{"compound": "monoclinic F4 In1 K1 Tl2", "space_group": "Pm, monoclinic", "method": "DFT (LDA)", "calculated lowest direct band-gap energy E_dir [eV]": 2.230}
{"compound": "tetragonal Ag1 Cd1 Ti1 Zn1", "space_group": "P4mm, tetragonal", "method": "LAK", "formation energy from the elements [eV per atom]": -0.02}
{"compound": "orthorhombic Cu1 S4 V2", "space_group": "Imm2, orthorhombic", "method": "PBEsol+DMFT", "maximum long-time d-shell magnetic moment in the paramagnetic phase [μB]": 0.485, "largest instantaneous d-shell magnetic moment [μB]": 1.851, "quasiparticle mass enhancement": 1.558}
{"compound": "Cd2Hg2Se3S", "space_group": "C2", "method": "TPSS", "remark": "doubtful: it includes the strain energy of another functional's geometry", "formation energy from the elements [eV per atom]": -0.37}
{"compound": "monoclinic Al2 C3 Ga1 Zr6", "space_group": "C2/m, monoclinic", "system": "-1% (001) biaxial strain", "method": "DFT-r2SCAN", "remark": "without LO-TO splitting", "ω_max(Γ) [cm⁻¹]": 597}
{"compound": "tetragonal Mg1 Te1", "space_group": "P42/mnm, tetragonal", "system": "pressurized to 2 GPa", "measured": "Mg1 Te1 (wurtzite, P63mc) at ambient pressure: density 3.86 g/cm³ (calculated (X-ray) density)", "method": "DFT-PBEsol", "a [Å]": 7.509, "lattice constant c [Å]": 4.654, "ρ [g cm⁻³]": 3.845, "average distance from each atom to its closest neighbor [Å]": 2.724, "minimum distance from Mg to its nearest neighbors [Å]": 2.724, "longest Mg–X distance (X = first-shell neighbor) [Å]": 2.761}
{"compound": "tetragonal C4 Mg1 N4 Pb1 S4", "space_group": "I-4, tetragonal", "method": "r2SCAN0", "calculated Eg [eV]": 3.88}
{"compound": "orthorhombic Ag1 Sn5", "space_group": "Cmmm, orthorhombic", "method": "DFT-PBEsol", "calculated Eg [eV]": 0.00}
{"compound": "rhombohedral Ge1 O1 Ti2", "space_group": "R3m, rhombohedral", "method": "DFT-r2SCAN", "atomic volume [Å^3/atom]": 12.7}
{"compound": "tetragonal Ir4 Sc3 Ti1", "space_group": "P4/mmm, tetragonal", "method": "AM05", "remark": "doubtful: it includes the strain energy of another functional's geometry", "formation energy from the elements [eV per atom]": -0.91}
{"compound": "tetragonal Al1 Cu1 La1 Si2", "space_group": "I4mm, tetragonal", "system": "with the lattice vectors of LaPtAlSi2", "method": "r2SCAN+D3(BJ)-ATM", "N(E) within ~0.2 eV of EF [states/eV per atom]": 0.229}
{"compound": "rhombohedral Al1 Ga1 In3 N5", "space_group": "R3m, rhombohedral", "system": "-3% (10-10) biaxial strain", "method": "DFT-r2SCAN", "atomic volume [Å^3/atom]": 13.2}